DFT results

Si(100)-(2×1):H (one H per dimer atom), reaction Si-H* + TaCl5 → Si-TaCl4* + HCl (ligand exchange on a hydrogen-ended surface), simulation cell of area 1.18 nm² | r²SCAN+rVV10 (remark: not checked against measurements) | reactant adsorption energy (negative if bound) -0.77 eV | ΔE_rxn (separated reactants → separated products) 0.57 eV | E(adsorbed products before desorption) − E(separated reactants) 0.39 eV | desorption energy E_des of the gaseous product 0.18 eV
hydroxylated α-cristobalite SiO2(101) with 4.9 single silanols per nm², reaction O-SiH(NMe2)2* + H2O → O-SiH(NMe2)(OH)* + HNMe2 (co-reactant's ligand exchange; following O-H* + SiH(NMe2)3 → O-SiH(NMe2)2* + HNMe2; the grafted Si is bonded to one O of the surface), surface supercell of 1.63 nm² | rev-vdW-DF2//r²SCAN+rVV10 (remark: not checked against measurements) | adsorption energy before reaction (negative if bound) -0.71 eV | ΔE_rxn from the separated reactants to the separated products, at the most favourable site found -0.42 eV